According to MN15-L, LiAgC2 (P-6m2) (+1.5% biaxial strain in the (0001) plane) has a reciprocal of the direction-averaged inverse hole effective mass of 1.345 m_0. According to PBEsol+D3, Na2LiCa6N3Se3 (C2/m, No. 12) (remark: doubtful: it includes the strain energy of another functional's geometry) has an E_form of -1.40 eV/atom. At the r2SCAN level, K4AuI2Cl (P-1) shows a density of 3.372 g/cm³, a nearest-neighbor distance averaged over all atoms of 3.341 Å, a unit-cell edge length a of 9.610 Å, a b lattice parameter of 9.625 Å, a lattice constant c of 9.646 Å and a ⟨d⟩ from the K site to its 6 NNs of 3.409 Å. According to r2SCAN+D3(BJ), Se (C2/c) has a density of 4.465 g/cm³, a nearest-neighbor distance averaged over all atoms of 2.348 Å, a unit-cell edge length a of 20.30 Å, a b lattice parameter of 10.27 Å, a lattice constant c of 9.149 Å and a β (conventional cell) of 99.95 °. Experiment gives Se (γ) a density of 4.82 g/cm³. At the r2SCAN level, CaAu4As2 (R-3m, No. 166) shows a density of states N(E) averaged over approximately EF ± 0.2 eV of 0.150 states/eV per atom. According to MVS, inverse Heusler Mn2CoAl (F-43m, No. 216) has a theoretical E_gap of 0.00 eV. According to PBEsol+SOC, Sm2BiO2 (I4/mmm, No. 139) has a theoretical E_gap of 0.00 eV. According to SCAN, Nb3Au2 (I4/mmm) (-0.5% biaxial strain in the (001) plane) has a density of states N(E) averaged over approximately EF ± 0.2 eV of 0.659 states/eV per atom. According to HSE06, Hf2NbMo3 (R-3m, No. 166) has an E_form of -0.13 eV/atom. At the r2SCAN+rVV10 level, BaB2O3F2 (P31m, No. 157) (fixed PbB2O3F2 cell) shows a reciprocal of the direction-averaged inverse hole effective mass of 1.877 m_0. At the r2SCAN level, Sn4Ge10SiC (P1) (-1.5% biaxial strain in the (001) plane) shows a strain energy of 4.817 meV/atom and a ⟨σ∥⟩ (tension positive) of -2.131 GPa. At the PBEsol level, MoIr2Co (Ama2, No. 40) (+1% uniaxial deformation along [100]) shows a net magnetization of 0.03 μB per atom.